S2Se2VW [P3m1, #156], +2% equibiaxial strain in (0001) by DFT (LDA) -> N(E) within ~0.2 eV of E$_F$ 0.440 states/eV per atom, spin polarisation in the vicinity of the Fermi level -29.07 %, maximum local spin moment 0.505 μ_B
NiPdCo$_2$ [Cmmm, No. 65] by DFT-PBEsol -> N(E) within ~0.2 eV of E$_F$ 1.139 states/eV per atom, mean Fermi speed 3.090 10⁵ m/s, spin polarisation in the vicinity of the Fermi level -75.15 %, maximum local spin moment 1.756 μ_B
simple cubic Si, (111) plane strained biaxially by +2% by DFT-PBEsol -> N(E) within ~0.2 eV of E$_F$ 0.444 states/eV per atom, mean Fermi speed 12.65 10⁵ m/s, strain energy E$_s$ 4.217 meV per atom, half-trace of the in-plane stress tensor (compression negative) 1.550 GPa
Os$_6$GeAs [R-3m, No. 166] by DFT-PBEsol -> N(E) within ~0.2 eV of E$_F$ 0.881 states/eV per atom
KLaPt2Sb2 [Pmm2], -1% biaxial strain in the (001) plane by DFT-PBE -> N(E) within ~0.2 eV of E$_F$ 0.558 states/eV per atom, strain energy E$_s$ 1.386 meV per atom, half-trace of the in-plane stress tensor (compression negative) -0.818 GPa
B2 FeCo [Pm-3m, No. 221] by DFT-PBEsol (remark: doubtful) -> N(E) within ~0.2 eV of E$_F$ 0.682 states/eV per atom
Al$_3$Cu$_2$ [Immm, No. 71], +1.6% axial strain in the [100] direction by PBE+D3(BJ) -> N(E) within ~0.2 eV of E$_F$ 0.349 states/eV per atom
ThSb$_2$ [P4/nmm, No. 129], (110) plane strained biaxially by +1.5% by DFT (LDA) -> N(E) within ~0.2 eV of E$_F$ 0.397 states/eV per atom
PbSi3C2Ge2 [P3m1] by rVV10 -> N(E) within ~0.2 eV of E$_F$ 0.173 states/eV per atom
WTaSe$_4$, sheet, isotropic in-plane strain of +1.5% by DFT-PBE -> N(E) within ~0.2 eV of E$_F$ 0.507 states/eV per atom
layered LiNiO2 [R-3m], +0.75% biaxial strain in the (0001) plane by DFT-PBEsol (remark: doubtful: the average over energy may be far from the value at the Fermi level itself, and can even change the other way) -> N(E) within ~0.2 eV of E$_F$ 0.605 states/eV per atom
FeMnSb [P-62m, No. 189] by AM05 -> N(E) within ~0.2 eV of E$_F$ 0.661 states/eV per atom, spin polarisation in the vicinity of the Fermi level 2.22 %, maximum local spin moment 3.237 μ_B
AgRhBaAs$_2$ [I-4m2, No. 119], +3% biaxial strain parallel to (001), zero out-of-plane strain by DFT-PBEsol -> N(E) within ~0.2 eV of E$_F$ 0.643 states/eV per atom, strain energy E$_s$ 18.13 meV per atom, half-trace of the in-plane stress tensor (compression negative) 4.285 GPa
Hf$_3$P$_2$S$_3$ [P-62m, No. 189], (0001) plane strained biaxially by -1.5% by DFT-PBE -> N(E) within ~0.2 eV of E$_F$ 0.164 states/eV per atom, strain energy E$_s$ 9.447 meV per atom, half-trace of the in-plane stress tensor (compression negative) -5.173 GPa
ordered Ta$_{0.5}$Nb$_{0.5}$C [R-3m, No. 166] by DFT-PBE -> N(E) within ~0.2 eV of E$_F$ 0.346 states/eV per atom, mean Fermi speed 7.319 10⁵ m/s
ordered Zn$_2$Sb$_{0.5}$As$_{0.5}$ [P4mm, No. 99] by PBE+D3(BJ) -> N(E) within ~0.2 eV of E$_F$ 0.351 states/eV per atom
FeMnCs$_2$S$_4$ [Imm2, No. 44], (001) plane strained biaxially by -1% by DFT-PBE (remark: not the ground state; doubtful) -> N(E) within ~0.2 eV of E$_F$ 0.312 states/eV per atom, spin polarisation in the vicinity of the Fermi level 9.42 %
δ-TiN by DFT-PBEsol -> N(E) within ~0.2 eV of E$_F$ 0.406 states/eV per atom, mean Fermi speed 7.272 10⁵ m/s, G$_{VRH}$ 204.3 GPa, VRH-averaged elastic modulus E 499.8 GPa, elastic stiffness constant C$_{11}$ 649.0 GPa, elastic stiffness constant C$_{12}$ 126.9 GPa; vs observed: shear modulus 173 GPa (Brillouin scattering), Young's modulus 450 GPa (298 K), C11 625 GPa (cubic), C12 165 GPa (cubic)
BiPt [P6$_3$/mmc, No. 194], with the lattice vectors of PtSb by DFT-PBEsol -> N(E) within ~0.2 eV of E$_F$ 0.430 states/eV per atom, mean Fermi speed 9.054 10⁵ m/s
CoPdSi$_4$ [P4/mmm, No. 123] by WC -> N(E) within ~0.2 eV of E$_F$ 0.206 states/eV per atom
PbNa$_2$SiO$_4$ [Pmmm, No. 47] by DFT (r2SCAN) -> N(E) within ~0.2 eV of E$_F$ 0.185 states/eV per atom
MnFeCo6 [P4/mmm], on the lattice of MnFePt6 by DFT-PBEsol -> N(E) within ~0.2 eV of E$_F$ 1.504 states/eV per atom, spin polarisation in the vicinity of the Fermi level -79.12 %, maximum local spin moment 3.707 μ_B
Ca$_2$OsNaO$_6$ [Fm-3m, No. 225] by DFT (r2SCAN) -> N(E) within ~0.2 eV of E$_F$ 0.327 states/eV per atom, spin polarisation in the vicinity of the Fermi level 91.17 %, maximum local spin moment 0.443 μ_B
Hg$_2$Pb$_3$Te$_5$ [C2/m, No. 12], (100) plane strained biaxially by +1.2% by DFT (r2SCAN) -> N(E) within ~0.2 eV of E$_F$ 0.236 states/eV per atom